Compound & Symmetry & Method & Shear modulus [GPa] & E-modulus [GPa] \\
\hline
Zn3ScMo2O8 & P-1 & r2SCAN+U & 57 & 154 \\
Nb₃Si & I4̄, No. 82 & r2SCAN meta-GGA & 68 & 181 \\
LaAg₆Ga₂ & P4/mmm, No. 123 & r2SCAN meta-GGA & 26 & 70 \\
K₂Ga₃ & I4/mmm, No. 139 & r2SCAN meta-GGA & 20 & 49 \\
Zr₄SiC₃ & P6₃/mmc, No. 194 & r2SCAN meta-GGA & 134 & 324 \\
MgBeS₂ & I4̄2d, No. 122 & r2SCAN meta-GGA & 36 & 93 \\
SrCu₂O₂ & I4₁/amd, No. 141 & r2SCAN meta-GGA & 29 & 79 \\
TlCu2O2 & Imma & r2SCAN meta-GGA & 12 & 33 \\
Li₃LaBi₂ & P3̄m1, No. 164 & r2SCAN+rVV10 & 30 & 72 \\
Sc₄SbTe₃ & I4/mmm, No. 139 & r2SCAN+rVV10 & 37 & 95 \\
Ta₂Ge & Pnma, No. 62 & r2SCAN meta-GGA & 108 & 277 \\
La₂Rh₄Zn₃ & R3̄m, No. 166 & r2SCAN meta-GGA & 38 & 103 \\
Ra3Cr2Se6 & R-3c & r2SCAN meta-GGA & 26 & 66 \\
Au₃In₂Ga & Cmcm, No. 63 & r2SCAN meta-GGA & 16 & 46 \\
Y₃InTe₂ & Immm, No. 71 & r2SCAN+rVV10 & 34 & 86 \\
Rb2TeSe4 & C2/m & r2SCAN+rVV10 & 12 & 30 \\
RbBiZnTe₃ & Cmcm, No. 63 & r2SCAN+rVV10 & 14 & 35 \\
KTaWO₆ & Ima2, No. 46 & r2SCAN meta-GGA & 54 & 135 \\
SrCa2Zn2 & Cmmm & r2SCAN meta-GGA & 14 & 35 \\
Ca₃Al₃N₅ & P1̄, No. 2 & r2SCAN+rVV10 & 66 & 168 \\
MgRh3O6 & P2/m & r2SCAN meta-GGA & 75 & 200 \\
Y₂O₂Se & P3̄m1, No. 164 & r2SCAN meta-GGA & 68 & 170 \\
ScSeS & C2/m, No. 12 & r2SCAN+rVV10 & 36 & 92 \\
Sr₄SbI₅ & C2/m, No. 12 & r2SCAN+rVV10 & 10 & 26 \\
Mg₂In₂Te₅ & P3̄m1, No. 164 & r2SCAN+rVV10 & 15 & 38 \\
PdTe₅ & P2/m, No. 10 & r2SCAN+rVV10 & 21 & 53 \\
Ho₂AlS & R3̄m, No. 166 & r2SCAN+rVV10 & 44 & 111 \\
Hg₂Cd₃SeS₄ & I4̄m2, No. 119 & r2SCAN+rVV10 & 14 & 38 \\
antiperovskite Y₃InC & - & r2SCAN meta-GGA & 70 & 164 \\
Nb₄SiC₂ & Cmcm, No. 63 & r2SCAN meta-GGA & 120 & 308 \\
Fe₃GaGe₂ & P6/mmm, No. 191 & r2SCAN meta-GGA & 78 & 194 \\
Dy₄MgS₇ & C2/m, No. 12 & r2SCAN+rVV10 & 38 & 98 \\